bare W(110) versus amorphous SiO2 with 4.1 OH per nm², initial uptake of HfCl4 after the inhibitor isopropanol (100 Pa; a full layer wherever it stays), precursor at 10 Pa
functional: transition-state theory on optB88-vdW//r²SCAN+rVV10 (no better than guessing on published processes)
remark: r2SCAN+rVV10 missed its lab check on sticking probabilities; first steps on ideal surfaces, not a film's selectivity; one patch of a glass that a learned potential made; the limits are for a further step that takes 1 s or no time; the slab has a lower form; this approach missed its lab check on selectivity; uptake on SiO2 is rough; uptake on W(110) is rough
log10 uptake-rate ratio, W(110) over SiO2, at 250 °C (lower bound): -11.8
log10 uptake-rate ratio, W(110) over SiO2, at 350 °C (lower bound): -12.7
upper bound on log10 of the uptake-rate ratio, W(110) to SiO2, at 250 °C: -10.7
upper bound on log10 of the uptake-rate ratio, W(110) to SiO2, at 350 °C: -9.6